Simulation summary

| compound | space group | case | functional | strong-absorption onset (α = 10 μm⁻¹) [eV] | reflectance R at λ = 589 nm [%] | index of refraction at 589 nm | k at 589 nm | index of refraction at 193 nm | k at 193 nm | measured |
|---|---|---|---|---|---|---|---|---|---|---|
| Ca2SrTe3 | P-3m1 | - | SCAN | 3.059 | 20.86 | 2.681 | 0.000 | 1.864 | 1.873 | - |
| O2Se | Pmc2_1 | under biaxial strain of +1.5% in the (100) plane | TASK | 5.129 | 9.860 | 1.915 | 0.000 | 2.151 | 1.016 | unstrained O2Se (P42/mbc): refractive index = 1.76 (at 589 nm) |
| 4H-SZn | - | (11-20)-plane biaxial strain: +1%, cell clamped out of plane | r2SCAN | 4.093 | 18.24 | 2.491 | 0.000 | 2.904 | 1.967 | unstrained SZn (phase not stated): refractive index = 2.356 (298 K) |
| BaCl6Ni | R-3m | under 2 GPa pressure | BEEF-vdW | 0.774 | 21.85 | 1.308 | 1.170 | 2.127 | 0.243 | - |
| H6MgPbSr | P3m1 | applied [0001]–[1-100] shear of +3.6% | TM | 3.006 | 24.82 | 2.986 | 0.000 | 1.525 | 1.711 | - |
| AlClS | R3m | - | r2SCAN+D3(BJ) | 5.592 | 11.54 | 2.029 | 0.000 | 3.204 | 1.098 | - |
| H4I2O2Pd | Pmna | under 2.5 GPa pressure | HSE06 | 1.955 | 30.24 | 3.130 | 0.944 | 2.208 | 0.290 | - |
| Ge2N4Si | I-42d | +2% uniaxial deformation along [001] | PBEsol | 4.257 | 17.55 | 2.442 | 0.000 | 2.800 | 1.087 | - |
| ordered Si0.5Ge0.5 | P-4m2 | under biaxial strain of +1.5% in the (100) plane | r2SCAN | 2.096 | 43.93 | 4.880 | 0.488 | 0.931 | 2.722 | - |
| beta-HgS | F-43m | - | HLE16 | 2.035 | 22.71 | 2.717 | 0.496 | 1.498 | 0.038 | refractive index = 3.37 (at 589 nm, cation coordination 4, mean if anisotropic) |
| Ruddlesden-Popper Ba2SnO4 | I4/mmm | +2% uniaxial strain along [110] | SCAN | 4.484 | 11.91 | 2.054 | 0.000 | 2.464 | 0.884 | - |
| Al5As4InP2 | P3m1 | under 6 GPa pressure | r2SCAN | 3.337 | 26.94 | 3.159 | 0.000 | 1.682 | 2.909 | - |